Calculated properties

* iron (Fe) (Fm-3m, No. 225), (001) surface, 8.5 Å thin film: PET-OMat-S (machine-learned potential) surface energy per unit area 2.59 J/m^2 [expt.: Fe (δ, Im-3m): mean surface energy 1.91 J/m² (at melting point, in argon, zero creep)]